tetragonal BaN2 (barium pernitride) [I4/mmm] by r2SCAN+D3 => formation energy per atom -0.70 eV per atom; vs expt.: BaN2 (C2/c): formation enthalpy -0.593 eV/atom (298 K)
SrCaCu2O4 [P4/mmm] by vdW-DF-cx => formation energy per atom -1.89 eV per atom
cubic Sn7Ru3 [Im-3m] by DFT-r2SCAN => formation energy per atom -0.17 eV per atom
tetragonal MoNb2Ge [P42/mmc] by DFT-r2SCAN => formation energy per atom -0.33 eV per atom
trigonal CrLiRbO4 [P31c] by r2SCAN+rVV10 => formation energy per atom -2.18 eV per atom
monoclinic CuSmS2 [P21/c] by DFT-r2SCAN => formation energy per atom -1.62 eV per atom
LaSbS [Imm2] by DFT-r2SCAN => formation energy per atom -1.81 eV per atom
Ca2Ga2As [R-3m] by DFT-r2SCAN => formation energy per atom -0.84 eV per atom